DFT results

With hybrid DFT (HSE06), we obtain for neutral Ni on the Pd site (Ni_Pd) (next to 4 Fe, 3 Ni, 3 Pd and 2 Pt) in monoclinic Fe3PtPd3Ni5 (No. 6) (24 atoms per supercell, pure elements as reference) (remark: doubtful: it includes the strain energy of another functional's geometry) an energy of formation of -0.04 eV.
With hybrid DFT (HSE06), we obtain for a neutral Ti-site vacancy (V_Ti) in tetragonal Ti2Au (No. 139) (supercell size: 27 atoms, chemical potential limit: Ti-rich) (remark: doubtful: it includes the strain energy of another functional's geometry) an energy of formation of 3.37 eV.
With DFT (r2SCAN), we obtain for a neutral N vacancy (next to 4 Ga) in In2Ga4N5As (P3) (36-atom cell, from the pure elements) an energy of formation of 3.60 eV.
With DFT (r2SCAN), we obtain for a neutral Hf-site vacancy (V_Hf) (site 2 of 2) in monoclinic Hf3GeO8 (No. 10) (24 atoms per supercell, pure elements as reference) an energy of formation of 17.81 eV.